At the HSE level, Co on In's site in zinc-blende InAs [F-43m] (charge -1, 3 unpaired electrons) (remark: its small supercell probably lowers the symmetry) shows an on-site force constant of Co (softest direction) of 7.4 eV/Å², an on-site force constant of Co (intermediate direction) of 7.4 eV/Å² and an on-site force constant of Co (stiffest direction) of 7.5 eV/Å².